Simulation summary

Compound & Space group & Case & Theory & Electron affinity [eV] \\
\hline
thortveitite-type In2Ge2O7 & C2/m & (110) surface, 15.9 Å film & PBE & 5.90 \\